| Crystal | Symmetry | System | lab value | Functional | Remark | Result |
|---|---|---|---|---|---|---|
| La2PdSi3 | #25 | (001) biaxial strain, ε = +2% | - | r2SCAN+SOC | - | density of states within about 0.2 eV of the Fermi level 0.395 states/eV per atom |
| Ni2GaAl | P63/mmc | - | - | DFT (LDA) | - | density of states within about 0.2 eV of the Fermi level 0.443 states/eV per atom |
| SrRh3Sn2 | P6mm | - | - | DFT (r2SCAN) | doubtful | density of states within about 0.2 eV of the Fermi level 0.393 states/eV per atom |
| Sc3Pd2Al3Si | #189 | - | - | hybrid DFT (HSE06) | - | density of states within about 0.2 eV of the Fermi level 0.226 states/eV per atom; shear modulus (Hill average) 62.55 GPa; Young's modulus (Hill average) 157.6 GPa; elastic constant C11 199.6 GPa; elastic constant C12 66.25 GPa; elastic constant C13 75.78 GPa |
| ScHfIr2 | Fm-3m | - | - | DFT-PBEsol | - | density of states within about 0.2 eV of the Fermi level 0.772 states/eV per atom; mean Fermi velocity 5.016 10⁵ m/s; Drude plasma energy (mean over directions) 6.224 eV; resistivity times mean free path, ρλ (mean over directions) 7.537 10⁻¹⁶ Ω m² |
| L12 MnNi3 | - | - | ordered moment = 3.18 μB (powder, for Mn, ordered, W = 0.905, neutron diffraction) | TPSS | - | density of states within about 0.2 eV of the Fermi level 0.837 states/eV per atom; mean Fermi velocity 3.049 10⁵ m/s; spin polarisation near the Fermi level 3.71 %; largest spin moment on one atom 3.332 μB |
| Ca2Sn3Al | #8 | at the lattice parameters of Ca2Ga3Al | - | HSE12 | - | density of states within about 0.2 eV of the Fermi level 0.347 states/eV per atom |
| TiPtNiZn | #119 | uniaxial strain ε = -2.25% along [100] | - | DFT (LDA) | doubtful: the average over energy may be far from the value at the Fermi level itself, and can even change the other way | density of states within about 0.2 eV of the Fermi level 0.660 states/eV per atom |
| Zr3Ga | Pmmn | on the lattice of Ti3Ga | - | hybrid DFT (HSE06) | - | density of states within about 0.2 eV of the Fermi level 0.678 states/eV per atom |
| Bi2O2Te | #139 | (110) biaxial strain, ε = +1.6% | - | DFT (r2SCAN) | - | density of states within about 0.2 eV of the Fermi level 0.039 states/eV per atom; energy relative to the unstrained cell 4.775 meV/atom; mean in-plane stress, positive in tension 2.270 GPa |
| Mn2CoSn | #216 | - | - | optB88-vdW | - | density of states within about 0.2 eV of the Fermi level 1.441 states/eV per atom; mean Fermi velocity 1.996 10⁵ m/s; spin polarisation near the Fermi level -59.45 %; largest spin moment on one atom 3.134 μB |
| MoPtNi2 | I4/mmm | - | - | hybrid DFT (HSE06) | - | density of states within about 0.2 eV of the Fermi level 0.513 states/eV per atom; mean Fermi velocity 5.232 10⁵ m/s |
| In3Zn2Sn | #123 | - | - | r2SCAN+SOC | - | density of states within about 0.2 eV of the Fermi level 0.415 states/eV per atom |
| CaLaNi | I4mm | - | - | DFT (r2SCAN) | - | density of states within about 0.2 eV of the Fermi level 1.028 states/eV per atom; Drude plasma energy (mean over directions) 3.456 eV; Drude plasma energy (in the basal plane) 3.608 eV; Drude plasma energy (along c) 3.130 eV; resistivity times mean free path, ρλ (mean over directions) 15.61 10⁻¹⁶ Ω m²; resistivity times mean free path, ρλ (in the basal plane) 14.45 10⁻¹⁶ Ω m² |
| LaSrMgIn | F-43m | - | - | vdW-DF-cx | - | density of states within about 0.2 eV of the Fermi level 0.662 states/eV per atom; mean Fermi velocity 3.302 10⁵ m/s |
| Y2ZnAl3 | #156 | at the lattice parameters of Y2ZnGa3 | - | DFT-PBEsol | - | density of states within about 0.2 eV of the Fermi level 0.467 states/eV per atom; Drude plasma energy (mean over directions) 3.607 eV; Drude plasma energy (in the basal plane) 3.791 eV; Drude plasma energy (along c) 3.207 eV; resistivity times mean free path, ρλ (mean over directions) 17.86 10⁻¹⁶ Ω m²; resistivity times mean free path, ρλ (in the basal plane) 16.77 10⁻¹⁶ Ω m² |
| Ta5Nb2 | R-3m | - | - | r2SCAN+D3(BJ)-ATM | - | density of states within about 0.2 eV of the Fermi level 1.298 states/eV per atom |
| Hf3VN4 | #47 | - | - | BLYP | - | density of states within about 0.2 eV of the Fermi level 0.524 states/eV per atom; largest spin moment on one atom 0.000 μB |
| PrAuSn | P63mc | - | - | hybrid DFT (HSE06) | - | density of states within about 0.2 eV of the Fermi level 0.103 states/eV per atom; spin polarisation near the Fermi level 70.26 %; largest spin moment on one atom 2.013 μB |
| LaSiAl3 | I4mm | - | - | hybrid DFT (HSE06) | - | density of states within about 0.2 eV of the Fermi level 0.301 states/eV per atom; shear modulus (Hill average) 28.97 GPa; Young's modulus (Hill average) 77.61 GPa; elastic constant C11 106.3 GPa; elastic constant C12 68.63 GPa; elastic constant C13 59.83 GPa |
| Ba4AgZn | #123 | - | - | DFT-PBEsol | - | density of states within about 0.2 eV of the Fermi level 1.121 states/eV per atom; shear modulus (Hill average) 10.45 GPa; Young's modulus (Hill average) 25.82 GPa; elastic constant C11 35.88 GPa; elastic constant C12 9.66 GPa; elastic constant C13 8.30 GPa |
| Ag2HgGeS2Te2 | #42 | at the lattice parameters of Ag2HgSnS2Te2 | - | DFT (LDA) | - | density of states within about 0.2 eV of the Fermi level 0.118 states/eV per atom |
| InB4N4P | #160 | - | - | DFT (r2SCAN) | - | density of states within about 0.2 eV of the Fermi level 0.116 states/eV per atom |
| ZrNi2Cu | #123 | - | - | DFT-PBEsol | - | density of states within about 0.2 eV of the Fermi level 0.342 states/eV per atom; mean Fermi velocity 4.745 10⁵ m/s; shear modulus (Hill average) 64.85 GPa; Young's modulus (Hill average) 172.5 GPa; elastic constant C11 220.1 GPa; elastic constant C12 163.1 GPa |